Within DFT (r2SCAN), BaAl4O7 (C2/c) is found to have an electron effective mass of 0.43 m_e. Within HSE06+D3(BJ), triclinic C₁₀H₈N₂S (No. 2) (under 3 GPa pressure) is found to have an electron effective mass of 2.33 m_e. Within optB88-vdW, orthorhombic Ag₃NbSe₂Te₂ (No. 42) is found to have an electron effective mass of 0.61 m_e. C5H4O3 (P21/c) (at 6 GPa) was studied in r2SCAN+D4, where its electron effective mass equals 2.25 m_e. Within DFT (r2SCAN), Ca3In3Sn2VO14 (P321) (remark: doubtful) is found to have an electron effective mass of 1.19 m_e. orthorhombic KAu₂PSe₄ (No. 23) was studied in rSCAN, where its electron effective mass equals 0.77 m_e. Within rVV10, C6H8Tl2O4 (P-1) is found to have an electron effective mass of 0.86 m_e. Within DFT (PBEsol), rhombohedral BaLi₄As₂ (No. 166) (same cell size and shape as BaLi₄Sb₂) is found to have an electron effective mass of 0.41 m_e. Within DFT (r2SCAN), rhombohedral Nb₂Os₃Sn₂ (No. 160) (remark: doubtful: the gap is so narrow that the bands may be inverted) is found to have an electron effective mass of 0.31 m_e. Within vdW-DF, rhombohedral LiScZr₂O₆ (No. 146) is found to have an electron effective mass of 2.57 m_e. Na4TeO5 (I4) was studied in hybrid DFT (HSE06), where its electron effective mass equals 0.48 m_e. MgCu2SiS4 (Pmn21) (+1.5% biaxial strain in the (100) plane) was studied in GLLB-SC, where its electron effective mass equals 0.26 m_e.